Computed values

Calculations on C2/m β-Ga2O3 with 8.33% P-for-Ga substitution (3.2×10²¹ dopants per cm³) (periodic array of neutral dopants, site beside 4 O, at the undoped r2SCAN lattice, site symmetry m, no spin-orbit coupling) with r2SCAN (remark: not checked against measurements; another form is close in energy, and other methods may prefer it) yield a calculated mean energy of the lowest impurity band in the gap (above the valence band edge) of 0.06 eV, a calculated bottom of the lowest impurity band in the gap (above the valence band edge) of -0.01 eV, a calculated top of the lowest impurity band in the gap (above the valence band edge) of 0.10 eV, a filling of the lowest impurity band in the gap of 100 %, a share on P of the lowest impurity band in the gap of 1 % and a share on P's neighbors of the lowest impurity band in the gap of 53 %.